Calculations on Ti3Sn2O10 (Cmm2) with HSE06, of the electrons alone, at long wavelengths yield a double refraction of 0.173 and a refraction index of 2.240.
Calculations on cubic Na3(CN2)(N3) (Pm-3m) with DFT-HSE06 yield a computed bandgap of 4.06 eV.
Calculations on trigonal Fe10Co3Si11 (P3) with DFT-r2SCAN yield a density of 6.59 g/cm^3, an E_hull (compound itself excluded from the hull) of 35 meV atom⁻¹, a cohesion energy of 4.97 eV per atom and a density of states at the Fermi level of 0.19 per eV per atom.
With DFT-PBEsol, we obtain for hexagonal LiWN2 (P63/mmc) a density of 9.59 g/cm^3, an E_hull (compound itself excluded from the hull) of 104 meV atom⁻¹ and a density of states at the Fermi level of 0.66 per eV per atom.
Calculations on trigonal BaMgO2 (P3121) with DFT-r2SCAN yield an enthalpy of formation of -2.81 eV per atom.
With strained cells' stresses (r²SCAN+rVV10), we obtain for triclinic LaCo4Sn3Sb9 (P1) a longitudinal elastic modulus (AMSET input) of 185 GPa.
Calculations on rhombohedral WB2S4 (R3m) with r²SCAN+rVV10 yield a magnetization M of 0.00 Bohr magnetons per atom.
Calculations on CaRh2O4 (Pnma) with DFT-r2SCAN yield a shear elastic modulus of 88 GPa and a Young's modulus (Y) of 230 GPa.